Calculated properties

crystal & system & functional & remark & initial-state contribution to the O 1s binding energy shift from the average over O atoms in the defect-free film [eV] & defect-induced initial-state shift in the O 1s binding energy of the same atom [eV] \\
\hline
low-density amorphous structure of InGaZnO$_4$ at 5.53 grams per cubic centimetre & O atom (of a hydroxyl; neighbours Ga at 1.87 Å (which has 4 O), In at 2.24 Å (6 O); H at 1.019 Å; 1.02 Å from the defect) at interstitial H (charge -1; as a hydroxyl; nearest metals Ga at 2.2 Å, Zn at 2.4 Å, In at 2.7 Å, Ga at 2.8 Å and Zn at 2.9 Å) & r²SCAN & not checked against measurements; a learned potential made the glass; metals trap two of the electrons, and in HSE06 such forms are almost never as stable as charge +1; includes a lasting rearrangement of the glass; without the cell's charged background, about 0.2 eV higher per unit of positive charge; with the core hole its sign may differ & 0.66 & -0.21 \\